Simulation summary

formation of [V(NO3)(H2O)5]²⁺ from [V(H2O)6]³⁺ and NO3⁻ in aqueous solution with release of H2O, ligand, in any protonation state: nitrate | r2SCAN-D4/SMD//B3LYP-D4 with 12 explicit outer waters (remark: the same calculation in ωB97M-V/SMD missed its lab check; the method's mean absolute error on like measurements is 2.9 log units) | log10 of the association constant at 25 °C: -3.2
aqueous equilibrium [Ni(C2H4NO2)2(H2O)2] + C2H4NO2⁻ ⇌ [Ni(C2H4NO2)3]⁻ + 2 H2O, ligand, in any protonation state: glycinate | ωB97M-V/SMD//B3LYP-D4 with 12 explicit outer waters (remark: this method missed its lab check; the method's mean absolute error on like measurements is 2.5 log units) | log10 of the association constant at 25 °C: 7.8 | standard Gibbs free energy of reaction at 25 °C: -44.5 kJ mol⁻¹
formation of [Co(C6H5N3)(OH)(H2O)4]²⁺ from [Co(H2O)6]³⁺ and C6H4N3⁻ in aqueous solution with release of H2O, ligand, in any protonation state: benzotriazole | LC-ωPBE-D3(BJ)/SMD//B3LYP-D4 with no outer waters (remark: the same calculation in ωB97M-V/SMD missed its lab check; the method's mean absolute error on like measurements is 10.4 log units) | log10 of the association constant at 25 °C: 24.4
displacement of H2O from [Co(C2H3N3)(H2O)5]³⁺ by C2H3N3 to form [Co(C2H3N3)2(H2O)4]³⁺ in aqueous solution, ligand, in any protonation state: 1,2,4-triazole | ωB97M-V/C-PCM//B3LYP-D4 with no outer waters (remark: the same calculation in ωB97M-V/SMD missed its lab check) | log10 of the association constant at 25 °C: 12.0
reaction of [Cu(NH2OH)2(H2O)]⁺ with NH2OH in water to give [Cu(NH2OH)3]⁺ and H2O, ligand, in any protonation state: hydroxylamine | ωB97M-V/SMD//B3LYP-D4 with no outer waters (remark: this method missed its lab check; the method's mean absolute error on like measurements is 9.3 log units) | log10 of the association constant at 25 °C: 0.7 | standard Gibbs free energy of reaction at 25 °C: -3.9 kJ mol⁻¹
formation of [V(C6H5O7)(H2O)3] and 3 H2O from aqueous [V(H2O)6]³⁺ and C6H5O7³⁻, ligand, in any protonation state: citrate | PBE0-D3(BJ)/SMD//B3LYP-D4 with 12 explicit outer waters (remark: the same calculation in ωB97M-V/SMD missed its lab check; the method's mean absolute error on like measurements is 3.3 log units) | log10 of the association constant at 25 °C: 17.7
[Au(CH2N5)(H2O)](aq) + CH2N5⁻(aq) ⇌ [Au(CH2N5)2]⁻(aq) + H2O, ligand, in any protonation state: 5-aminotetrazolate | r2SCAN-D4/SMD//B3LYP-D4 with no outer waters (remark: the same calculation in ωB97M-V/SMD missed its lab check; the method's mean absolute error on like measurements is 10.1 log units) | log10 of the association constant at 25 °C: 13.7
the aqueous equilibrium [Au(SO4)(H2O)3]⁺ + SO4²⁻ ⇌ [Au(SO4)2(H2O)2]⁻ + H2O, ligand, in any protonation state: sulfate | PBE0-D3(BJ)/SMD//B3LYP-D4 with 12 explicit outer waters (remark: the same calculation in ωB97M-V/SMD missed its lab check; the method's mean absolute error on like measurements is 3.3 log units) | log10 of the association constant at 25 °C: 0.6
aqueous-phase reaction of [Sn(C2H4O2)(OH)(H2O)2]⁺ with C2H3O2⁻ giving [Sn(C2H3O2)2(H2O)2] + H2O, ligand, in any protonation state: acetate | LC-ωPBE-D3(BJ)/SMD//B3LYP-D4 with no outer waters (remark: the same calculation in ωB97M-V/SMD missed its lab check; the method's mean absolute error on like measurements is 10.4 log units) | log10 of the association constant at 25 °C: 8.7
reaction [Sn(C2O4)(H2O)2] + C2O4²⁻ ⇌ [Sn(C2O4)2]²⁻ + 2 H2O in aqueous solution, ligand, in any protonation state: oxalate | ωB97M-V/SMD//B3LYP-D4 with no outer waters (remark: this method missed its lab check; the method's mean absolute error on like measurements is 9.3 log units) | log10 of the association constant at 25 °C: 12.8 | standard Gibbs free energy of reaction at 25 °C: -73.0 kJ mol⁻¹
displacement of H2O from [Ga(H2O)6]³⁺ by C6H15NO3 to form [Ga(C6H15NO3)(H2O)5]³⁺ in aqueous solution, ligand, in any protonation state: triethanolamine | r2SCAN-D4/SMD//B3LYP-D4 with 12 explicit outer waters (remark: the same calculation in ωB97M-V/SMD missed its lab check; the method's mean absolute error on like measurements is 2.9 log units) | log10 of the association constant at 25 °C: 6.7
[Fe(H2O)6]³⁺(aq) + C4H13N3(aq) ⇌ [Fe(C4H14N3)(OH)(H2O)3]³⁺(aq) + 2 H2O, ligand, in any protonation state: diethylenetriamine | r2SCAN-D4/SMD//B3LYP-D4 with no outer waters (remark: the same calculation in ωB97M-V/SMD missed its lab check; the method's mean absolute error on like measurements is 10.1 log units) | log10 of the association constant at 25 °C: 28.9
[Cu(C6H4N3)(H2O)](aq) + C6H4N3⁻(aq) ⇌ [Cu(C6H4N3)2]⁻(aq) + H2O, ligand, in any protonation state: benzotriazole | PBE0-D3(BJ)/SMD//B3LYP-D4 with no outer waters (remark: the same calculation in ωB97M-V/SMD missed its lab check; the method's mean absolute error on like measurements is 10.0 log units) | log10 of the association constant at 25 °C: 10.3
aqueous-phase reaction of [Mn(H2PO4)(H2O)5]⁺ with H2PO4⁻ giving [Mn(H2PO4)2(H2O)4] + H2O, ligand, in any protonation state: phosphate | LC-ωPBE-D3(BJ)/SMD//B3LYP-D4 with no outer waters (remark: the same calculation in ωB97M-V/SMD missed its lab check; the method's mean absolute error on like measurements is 10.4 log units) | log10 of the association constant at 25 °C: 7.1
aqueous-phase reaction of [Pt(CH3N5)(OH)(H2O)2]⁺ with CH2N5⁻ giving [Pt(CH2N5)2(H2O)2] + H2O, ligand, in any protonation state: 5-aminotetrazolate | r2SCAN-D4/SMD//B3LYP-D4 with no outer waters (remark: the same calculation in ωB97M-V/SMD missed its lab check; the method's mean absolute error on like measurements is 10.1 log units) | log10 of the association constant at 25 °C: 14.3
aqueous equilibrium [Hg(C2O4)(H2O)3] + C2O4²⁻ ⇌ [Hg(C2O4)2(H2O)2]²⁻ + H2O, ligand, in any protonation state: oxalate | PBE0-D3(BJ)/SMD//B3LYP-D4 with no outer waters (remark: the same calculation in ωB97M-V/SMD missed its lab check; the method's mean absolute error on like measurements is 10.0 log units) | log10 of the association constant at 25 °C: 9.3